Formula, Symmetry, Method, "Bandgap (r2SCAN, SOC not included) [eV]"
HgSiAsH, No. 156, DFT (r2SCAN), 1.77